Calculated properties

| formula | space group | system | expt. | method | ionization energy [eV] |
|---|---|---|---|---|---|
| stishovite (SiO2) | #136 | (110) face, 8.9 Å film | SiO2 (amorphous): ionisation energy 9.4 eV | PBEsol | 7.75 |